| crystal | space group | theory | formation energy from the elements [eV per atom] |
|---|---|---|---|
| orthorhombic CrNi6O8 | Immm | r2SCAN+U+rVV10 | -1.32 |
| CuSi2BS6 | I-42d | r2SCAN | -0.60 |
| tetragonal CrMnLiO4 | P4122 | r2SCAN+U | -2.24 |
| monoclinic ordered Tl2Hg0.5Zn2.5Te4 | C2 | r2SCAN | -0.42 |